Within r²SCAN, the (0001) surface of Ba2Pd12Ge7 (P-6) is found to have a surface energy of 1.0 J m-2.